Al$_{6}$Co$_{5}$Fe$_{5}$Si$_{4}$ in I$\bar{4}$ (spin-orbit: if heavy) was studied in DFT-r2SCAN, where its phonon-limited resistivity at room temperature along the most conductive direction (r2SCAN, with any spin-orbit correction) equals 2.43 micro-ohm cm, its resistivity along the most resistive direction divided by that along the least resistive (r²SCAN, any spin-orbit correction included) equals 1.03, its electrical resistivity due to phonon scattering at 77 K in the Ziman approximation, using r2SCAN with any correction for spin-orbit interaction equals 0.15 micro-ohm cm, its d ln ρ$_{e}$-ph/dT at room temperature (r2SCAN, SOC-corrected where applicable) equals 0.456 % per K, its electron Drude lifetime τ$_{D}$ at room temperature from r2SCAN, with spin–orbit correction if any equals 160.5 fs and its plasma frequency (r2SCAN, with any SOC correction) equals 3.51 eV.